First-principles data

## ordered Hf0.75Ti0.25Se1.25Te0.75 (space group P3m1, #156), at 2 GPa
rVV10 results
frequency of the lowest Γ-point optical mode (negative values denote imaginary frequencies): 18.68 cm^-1

## Pd3PtAg2S6 (space group P-3m1), at 4 GPa
PET-OMat-S (machine-learned potential) results
frequency of the lowest Γ-point optical mode (negative values denote imaginary frequencies): 68.86 cm^-1

## In2TeS4 (space group C2/m, #12), -0.75% equibiaxial strain in (001)
r²SCAN+D3(BJ) results
frequency of the lowest Γ-point optical mode (negative values denote imaginary frequencies): -54.05 cm^-1

## BaLaSn2O6 (space group Fm-3m)
SevenNet-l3i5 (machine-learned potential) results
frequency of the lowest Γ-point optical mode (negative values denote imaginary frequencies): -197.3 cm^-1

## SrYAgSe3 (space group Cmcm)
PET-MAD-S 1.6 (machine-learned potential) results
frequency of the lowest Γ-point optical mode (negative values denote imaginary frequencies): 42.60 cm^-1

## chalcopyrite ZnSiN2, -1% equibiaxial strain in (110)
PET-OMat-S (machine-learned potential) results
frequency of the lowest Γ-point optical mode (negative values denote imaginary frequencies): 170.5 cm^-1

## CdAs2 (space group I4_122, #98), -1.6% uniaxial strain parallel to [001]
PBEsol results
frequency of the lowest Γ-point optical mode (negative values denote imaginary frequencies): 46.71 cm^-1

## Zr2TiPdSi4 (space group Pm, #6)
PET-OMat-S (machine-learned potential) results
frequency of the lowest Γ-point optical mode (negative values denote imaginary frequencies): 71.34 cm^-1

## YRuCu (space group Imma, #74)
HSE06 results
frequency of the lowest Γ-point optical mode (negative values denote imaginary frequencies): 113.5 cm^-1

## ordered Ga0.6Al0.4P0.4Sb0.6 (space group R3m, #160)
HISS results
frequency of the lowest Γ-point optical mode (negative values denote imaginary frequencies): 41.06 cm^-1

## YCoNiB2 (space group I-4m2)
SevenNet-0 (machine-learned potential) results
frequency of the lowest Γ-point optical mode (negative values denote imaginary frequencies): 138.9 cm^-1

## KRhF6 (space group R-3, #148), at 15 GPa
HSE06 results
frequency of the lowest Γ-point optical mode (negative values denote imaginary frequencies): -497.0 cm^-1

## BaSrZnSb2 (space group Cmc2_1, #36)
HSE06 results
frequency of the lowest Γ-point optical mode (negative values denote imaginary frequencies): 53.08 cm^-1

## LuMo2Si2 (space group I4/mmm)
r²SCAN results
frequency of the lowest Γ-point optical mode (negative values denote imaginary frequencies): -117.6 cm^-1

## Y2MnRe3Al4C2 (space group Fmmm, #69)
PBEsol results
frequency of the lowest Γ-point optical mode (negative values denote imaginary frequencies): 67.41 cm^-1

## half-Heusler NaZnSb
PET-OMat-S (machine-learned potential) results
frequency of the lowest Γ-point optical mode (negative values denote imaginary frequencies): 138.2 cm^-1